Computed values

According to DFT-r2SCAN, Y4Mg7Si6 (C2/m) has a nearest neighbours (Mg–Si) of 2.56 Å and a nearest neighbours (Y–Si) of 2.98 Å. At the r²SCAN+rVV10 level, SrAuSb (P63/mmc) shows a nearest neighbours (Au–Sb) of 2.71 Å and a nearest neighbours (Sr–Sb) of 3.47 Å. According to DFT-r2SCAN, Rh3Sb (Pm-3m) has a nearest neighbours (Rh–Rh) of 2.78 Å and a nearest neighbours (Rh–Sb) of 2.78 Å. At the DFT-r2SCAN level, V4Rh3Pt (Pmma) shows a nearest neighbours (V–Rh) of 2.63 Å and a nearest neighbours (V–Pt) of 2.67 Å. According to DFT-r2SCAN, CoAsTe (P21/c) has a nearest neighbours (Co–As) of 2.36 Å and a nearest neighbours (Co–Te) of 2.52 Å. At the DFT-r2SCAN level, Co3Ni (P4/mmm) shows a nearest neighbours (Co–Co) of 2.47 Å and a nearest neighbours (Ni–Ni) of 2.47 Å. At the r²SCAN+rVV10 level, InHf4Te8 (R-3m) shows a nearest neighbours (Hf–Te) of 2.87 Å and a nearest neighbours (In–Te) of 3.16 Å. At the DFT-r2SCAN level, Mg14VSn (Amm2) shows a nearest neighbours (Mg–Mg) of 3.06 Å, a nearest neighbours (Mg–V) of 3.08 Å and a nearest neighbours (V–Sn) of 3.11 Å. At the r²SCAN+rVV10 level, Cs2AcScSe4 (P2/m) shows a nearest neighbours (Sc–Se) of 2.77 Å, a nearest neighbours (Ac–Se) of 3.07 Å and a nearest neighbours (Cs–Se) of 3.50 Å. At the DFT-r2SCAN level, FeCo7 (Fm-3m) shows a nearest neighbours (Co–Co) of 2.49 Å and a nearest neighbours (Fe–Co) of 2.49 Å. At the r²SCAN+U level, PuTa6Cl18 (R-3) shows a nearest neighbours (Ta–Cl) of 2.44 Å and a nearest neighbours (Pu–Cl) of 2.74 Å. At the DFT-r2SCAN level, ScIrCuSn (F-43m) shows a nearest neighbours (Ir–Sn) of 2.78 Å, a nearest neighbours (Sc–Cu) of 2.78 Å and a nearest neighbours (Sc–Ir) of 2.78 Å. According to r²SCAN+U, BaSrCeFeO6 (F-43m) has a nearest neighbours (Fe–O) of 1.95 Å, a nearest neighbours (Ce–O) of 2.19 Å, a nearest neighbours (Ba–O) of 2.94 Å and a nearest neighbours (Sr–O) of 2.94 Å. At the DFT-r2SCAN level, TiPtZn2 (F-43m) shows a nearest neighbours (Pt–Zn) of 2.66 Å, a nearest neighbours (Ti–Pt) of 2.66 Å and a nearest neighbours (Ti–Zn) of 2.66 Å. According to DFT-r2SCAN, Zr5Ru4Rh (P4/mmm) has a nearest neighbours (Zr–Ru) of 2.81 Å and a nearest neighbours (Zr–Rh) of 2.83 Å. According to r²SCAN+rVV10, C15H18N4O3 (P21) has a nearest neighbours (C–H) of 1.08 Å, a nearest neighbours (N–N) of 1.14 Å, a nearest neighbours (C–O) of 1.23 Å, a nearest neighbours (C–N) of 1.35 Å and a nearest neighbours (C–C) of 1.39 Å. At the DFT-r2SCAN level, SrMgAuZn2 (Imm2) shows a nearest neighbours (Au–Zn) of 2.63 Å, a nearest neighbours (Zn–Zn) of 2.67 Å, a nearest neighbours (Mg–Au) of 2.70 Å and a nearest neighbours (Sr–Au) of 3.29 Å. According to r²SCAN+rVV10, Rb4Ga2S5 (P-1) has a nearest neighbours (Ga–S) of 2.20 Å and a nearest neighbours (Rb–S) of 3.16 Å. According to DFT-r2SCAN, La3Ni4Al2 (C2/m) has a nearest neighbours (Ni–Al) of 2.43 Å and a nearest neighbours (La–Ni) of 2.86 Å. At the DFT-r2SCAN level, Nb4AlSnC2 (P-6m2) shows a nearest neighbours (Nb–C) of 2.19 Å, a nearest neighbours (Nb–Al) of 2.87 Å and a nearest neighbours (Nb–Sn) of 2.98 Å. According to r²SCAN+rVV10, BaAgZnBi2 (I-4m2) has a nearest neighbours (Ag–Bi) of 2.86 Å, a nearest neighbours (Zn–Bi) of 2.86 Å and a nearest neighbours (Ba–Bi) of 3.68 Å. According to DFT-r2SCAN, Co4RhIr (Immm) has a nearest neighbours (Co–Co) of 2.33 Å and a nearest neighbours (Rh–Ir) of 2.57 Å. At the DFT-r2SCAN level, CaPd5In2 (Immm) shows a nearest neighbours (Pd–In) of 2.66 Å and a nearest neighbours (Ca–Pd) of 2.89 Å. At the r²SCAN+rVV10 level, Cs3Tb3PuS8 (R-3m) shows a nearest neighbours (Pu–S) of 2.71 Å, a nearest neighbours (Tb–S) of 2.76 Å and a nearest neighbours (Cs–S) of 3.48 Å.